{"formula": "amorphous SiO2 with 4.1 OH per nm²", "case": "C atom (in a molecule with no bond to the surface; bonded to 2 C and Si) of intact adsorbed SiPh(OMe)3, coverage 0.69 per nm²", "xc": "HSE06 ΔSCF on r2SCAN+rVV10 geometries", "remark": "its lab check passed, but had no case like this; one small patch, and a learned potential made the glass; the surface is metastable, as it has a lower form", "binding energy E_b of the carbon 1s level with respect to the vacuum level of the surface without adsorbates (calibrated to one measured line) [eV]": 289.49}